DFT-HSE06 predicts that Cr on Hf's site in monoclinic HfO2 (P21/c) (charge +1, spin 1/2, about C1 symmetry, nucleus: O with 1 Cr at 1.77 Å and 2 Hf at 2.15 to 2.19 Å, 1.77 Å from the atom with the most spin) has a net p spin on the atom (in its PAW sphere) of -0.001 electrons.
ωB97M-V//PBE0-D3(BJ) gives the gas-phase reaction AlH2(OMe) → AlH2 + OMe (remark: not checked against measurements) a bond dissociation enthalpy at 298 K of 483.8 kJ/mol, a Gibbs energy of reaction at 298 K and 1 bar of 439 kJ/mol, a Gibbs energy of reaction at 500 K and 1 bar of 407 kJ/mol and a Gibbs energy of reaction at 700 K and 1 bar of 377 kJ/mol.
ωB97M-V/SMD//B3LYP-D4 gives the TS2 structure for aqueous-phase Si–Sn scission of SiF3-SnH3 (a molecular model of SiGeSn) by the OH⁻ anion (3 further explicit waters, etchant at 1 mol/L, associative path; at this point: Si-Sn breaks) a Si-Sn Wiberg bond order (bond to the leaving group) of 0.33, an intrinsic atomic orbital charge on the central Si of 1.98 e and an intrinsic atomic orbital charge on the leaving Sn of -0.09 e.
HSE06-D3(BJ)//r²SCAN+rVV10 gives the reaction O-H* + Ru(EtCp)2 → O-Ru(EtCp)* + EtCpH (Ru(EtCp)2 = bis(ethylcyclopentadienyl)ruthenium) at a full inhibitor layer of aniline (bound by aniline + OH* → C6H6N* + H2O; 3.9 per nm²), less one molecule per cell, on amorphous Ta2O5 with 4.7 OH/nm² (slab cell with a surface area of 1.27 nm²) (remark: not checked against measurements; one patch of a glass that a learned potential made; the slab has a lower form) a reaction energy (from the separated reactants to the adsorbed products) of 0.56 eV and a reaction energy (from the separated reactants to the separated products) of 2.24 eV.
scalar-relativistic r²SCAN gives an isolated pair of neutral Se and Mo atoms (lowest electronic state found, classical scattering by the repulsive part of the potential, by centre-of-mass energy) (remark: not checked against measurements) a momentum-transfer cross section (at 100 eV) of 4.60 Å², a momentum-transfer cross section (at 300 eV) of 2.88 Å², a momentum-transfer cross section (at 1000 eV) of 1.53 Å² and a momentum-transfer cross section (at 3000 eV) of 0.816 Å².
r²SCAN with half a core hole gives an O atom (neighbours Ga at 1.92 Å (which has 4 O), Zn at 2.03 Å (4 O), Zn at 2.07 Å (3 O), In at 2.12 Å (5 O); 2.48 Å from the defect) at an O vacancy (charge 0; the missing O was bonded to 2 In and 1 Zn; nearest metals Zn at 1.7 Å, In at 1.9 Å, In at 2.4 Å, Zn at 2.9 Å and Zn at 3.1 Å) in amorphous InGaZnO4 (cooled at 270 K/ps) (1 eV broadening, energy scale calibrated to ZnO's measured peak) (remark: not checked against measurements; a learned potential made the glass) a peak cross-section of the O K-edge absorption (the only peak) of 1.32 Mb.
DFT (LDA) gives wurtzite AlN with 29.2% Sc on the cation sublattice (no applied stress, one quasirandom Al34Sc14N48 supercell, single-domain homogeneous reversal by way of the h-BN-type structure) (remark: not checked against measurements) a switching barrier of 64.8 meV per formula unit and an energy of the reversed state relative to the start, with the dopants left in place of 2.1 meV per formula unit.
r²SCAN ΔSCF predicts that the V_B-H_i associate in zinc-blende BN (charge -2, atom: N with 1 H at 1.05 Å and 3 B at 1.54 Å, 1.1 Å from the defect) (remark: such values missed their lab check) has a core-level N 1s binding-energy shift (relative to the perfect crystal) of -1.27 eV, an initial-state part of the N 1s shift (relative to the perfect crystal) of -1.46 eV and a final-state (screening) part of the N 1s shift (relative to the perfect crystal) of 0.19 eV.